DFT results

At the DFT-HSE06 level, W2Hf2SeSTe6 (space group Pm) (same cell size and shape as W2Mo2SeSTe6) shows a calculated energy gap of 0.00 eV.
At the DFT (LDA) level, Zn2SSe (space group P-4m2) (+1.2% uniaxial strain along [001]) shows a strain energy E_s of 0.537 meV/atom and a uniaxial stress σ (positive in tension) of 0.719 GPa.
At the DFT-r2SCAN level, Mg3Zn3S5Se (space group P3m1) (uniaxial strain ε = -0.75% along [11-20]) shows a unit-cell edge length a of 3.937 Å, a lattice parameter c of 19.33 Å, a density of 3.271 g/cm3, a ⟨d_NN⟩ of 2.385 Å, a shortest center-to-vertex distance in the S coordination polyhedron of 2.331 Å and a first-shell S bond distance (max.) of 2.452 Å.
At the DFT-PBE level, an ultrathin sheet of Ga2TeSe (uniaxial Δa/a_0 = +2% at fixed transverse dimensions, with a the shortest lattice vector) shows a calculated energy gap of 1.14 eV.